First-principles data

| Formula | Symmetry | Method | Theoretical widest gap near the Fermi level [eV] | Theoretical gap between filled and empty levels [eV] |
|---|---|---|---|---|
| Ga5AlP4Sb2 | Pmm2 | DD-RSH-CAM | 1.010 | 1.010 |